Simulation summary

r2SCAN meta-GGA run on InGaZnO4 (space group P2/m), O_i-W_In complex, cation-ordered structure, In site coordinated by 6 O, average distance 2.19 Å, total magnetic moment 0 μB for q = +3 and 1 μB for q = +2, metastable configuration for q = +3 (remark: one charge is never the lowest (negative U); the carrier changes its orbital on the way; from an extrapolated curve; such barriers missed their lab check, and real ones can be far lower) finished: classical barrier for electron capture at charge state +3 (configuration-coordinate diagram) = 0.15 eV, activation barrier for capture of an electron at charge +3, Marcus model = 0.15 eV, nonradiative hole capture barrier in the Marcus approximation, charge state +2 before capture = 0.31 eV
rev-vdW-DF2 run on θ-CuAl2(101) (Al/Cu termination) with a CH3O adlayer, A = 1.41 nm² (remark: lies above a mixture of thinner and denser layers in rev-vdW-DF2) finished: work function at an adsorbate density of 2.8 nm⁻² = 3.71 eV, q_Bader per adsorbate (average, 2.8 nm⁻²) = -0.85 e
r2SCAN+rVV10 run on Si32C16O48H32 supercell representing OSG (SiCOH) with one CH2 bridge per three oxygen bridges, reaction Si-O + CH3OH → Si-OCH3 + H-O of one molecule with one Si-O bond, in the product formed at one typical bond 1.62 Å long, which had 3 O and 1 C around the attacked silicon and 2 Si around the outgoing oxygen at 133° to the bond (remark: the glass is a bond-switching model) finished: Si–O distance (attacked atom to leaving atom) = 2.96 Å, internuclear distance r between the attacked silicon and the oxygen of the attacking molecule = 1.64 Å, O(molecule)–H(transferred) distance = 3.29 Å, distance between the leaving O and the transferred H = 0.97 Å
all-electron r2SCAN ΔSCF on r2SCAN+rVV10 geometries run on gaseous chlorodimethylindium (InMe2Cl), C atom (bonded to 3 H and In; one of 2 alike), isolated molecule (remark: its lab check passed, but lacked some of these elements) finished: C 1s binding energy shift relative to C bonded to 4 H in gas-phase CH4 = -0.76 eV
DD-RSH-CAM run on InAl7N8 (space group Cm), Ba_Al, alloy with ordered site occupancy, 2a crystallographic site with 4 adjacent nitrogen atoms, 1.91 Å away on average finished: nearest-neighbor Ba-N distance (charge state +2) = 2.40 Å, displacement of Ba from the lattice site in charge state +2 = 0.10 Å, nearest-neighbor Ba-N distance (charge state 0) = 2.42 Å, displacement of Ba from the lattice site in charge state 0 = 0.15 Å, nearest-neighbor Ba-N distance (charge state -1) = 2.41 Å, displacement of Ba from the lattice site in charge state -1 = 0.11 Å
r2SCAN+rVV10 run on Ca/Zr co-substituted GaN in the layered hexagonal phase, kept flat, with cation-site fractions of 8.33% and 8.33%, respectively, -2% biaxial strain relative to the wurtzite phase's (0001) plane, one Ga40Ca4Zr4N48 SQS cell (remark: not checked against measurements) finished: cell length a = 3.201 Å, lattice constant c = 5.454 Å
DD-r2SCAN run on wurtzite AlN, H_i-O_N complex, net magnetization 1 μB (q = +1), 0 μB (q = 0) (remark: one charge is never the lowest (negative U); such values missed their lab check) finished: ΔE_rel at q = +1, initial geometry q = 0 = 1.31 eV, Huang–Rhys factor S for relaxation in charge state +1 from the geometry of charge state 0 = 19, effective mode energy in charge state +1, one-dimensional +1/0 configuration coordinate = 63 meV, ΔE_rel at q = 0, initial geometry q = +1 = 1.70 eV, Huang–Rhys factor S for relaxation in charge state 0 from the geometry of charge state +1 = 22, effective mode energy in charge state 0, one-dimensional +1/0 configuration coordinate = 75 meV
HSE06 hybrid DFT run on nitrogen vacancy near the interface of (0001)-oriented GaN with Al2O3, distance from interface 2 0.9 Å, within GaN, (000-1) N-face in contact with Al2O3 (remark: one site in one model; one charge is only metastable; this method missed its lab check) finished: energy of the +1/0 transition level relative to the valence-band edge of GaN = 3.43 eV, energy of the 0/-1 transition level relative to the valence-band edge of GaN = 3.86 eV
LAK on r2SCAN geometries run on a-InGaO (In:Ga = 1:2), Ga atom (bonded to 6 O at 1.92 to 2.16 Å), non-defective cell, melt-quench realization 8 (remark: such values missed their lab check; a learned potential made the glass) finished: ⁷¹Ga C_Q = 16.4 MHz
ωB97X-D3(BJ) run on oxidative addition Ir(CH2CHCH2)(CO)2(g) + HI(g) → IrH(CH2CHCH2)I(CO)2(g) (remark: the path may end in a higher isomer of the product) finished: Hirshfeld charge at the Ir center of the product = 0.12 e
r2SCAN+rVV10 run on clean Si0.5Ge0.5(100)-p(2×2) with buckled dimers, surface Ge atom (bonded to 2 Si and Ge, and to Cl of the adsorbate; 0.5 Å below the adsorbate-free surface's top heavy atom) beside reacted ClF3 (split into Cl (on Ge) and 3 × F (on Si)), adsorbate coverage of 0.82 per nm² (remark: one random arrangement of the alloy; other products may be lower) finished: smallest bond length d(Ge–Si) = 2.41 Å, maximum Ge–Si bond length = 2.45 Å, bond length d(Ge-Ge) = 2.44 Å, Ge(surface)-Cl(adsorbate) bond distance = 2.17 Å
ωB97M-V/SMD//B3LYP-D4 run on F⁻-induced Si–Ge bond scission in the SiGe model cluster Si(GeH3)(OH)F-GeH3 in water, associative pathway, 3 additional explicit waters, etchant concentration 1 mol/L (remark: this method missed its lab check) finished: electronic energy of the product complex relative to the isolated reactants = -163.2 kJ/mol
ωB97M-V/C-PCM//B3LYP-D4 run on Si-H bond cleavage in Si(CH3)3-H, a cluster model of H-rich SiC or SiCO, by aqueous HF2⁻, direct mechanism with no adduct intermediate, 3 additional explicit waters, etchant concentration 1 mol/L (remark: this method missed its lab check) finished: ΔG(separated reactants → reactant complex) at 25 °C = 35.4 kJ/mol, Gibbs energy of the activated complex minus that of the isolated reactants at 25 °C (Si–F formation and Si–H rupture with transfer of hydrogen) = 102.4 kJ/mol, Gibbs free energy of the product complex relative to the separated reactants at 25 °C = -43.6 kJ/mol
r2SCAN meta-GGA run on RuSi (space group Pm-3m), freestanding 3.06 nm (100) film, 21 atomic planes thick, silicon outermost on each side finished: relaxed interlayer distance between layers 1 and 2 from the top = 1.565 Å, relaxed interlayer distance between layers 2 and 3 from the top = 1.381 Å, relaxed interlayer distance between layers 3 and 4 from the top = 1.523 Å
r2SCAN with semicore states run on amorphous In-Ga-Zn oxide (In:Ga:Zn = 5:1:3), O atom (bonded to 1 In, 1 Ga and 1 Zn at 1.83 to 2.08 Å), defect-free, quenched sample 6 (remark: such values missed their lab check; a learned potential made the glass) finished: C_Q(¹⁷O) = 3.77 MHz
r2SCAN meta-GGA run on amorphous In-Ga-Zn-O (In:Ga:Zn = 1:1:4), 12 O atoms (those within 4 Å of the defect) at interstitial H (charge -1; as H on metal; nearest metals Zn at 1.6 Å, Ga at 2.2 Å, Ga at 2.6 Å, Ga at 3.0 Å and Zn at 3.1 Å) (remark: not checked against measurements; a learned potential made the glass; usually not the lowest form at this charge; includes a lasting rearrangement of the glass; without the cell's charged background, about 0.2 eV higher per unit of positive charge) finished: mean O 1s ΔBE (initial state, same atoms, defective minus defect-free) = -0.17 eV